First-principles data

With GGA-PBEsol, we obtain for NaSr$_6$O$_6$F (P1) a calculated minimum direct band gap of 3.58 eV and a calculated band gap with SOC of 3.57 eV. With HSE, we obtain for MgIn$_2$HfSe$_4$ (P2/m) a calculated minimum direct band gap of 0.23 eV and a calculated band gap with SOC of 0.21 eV.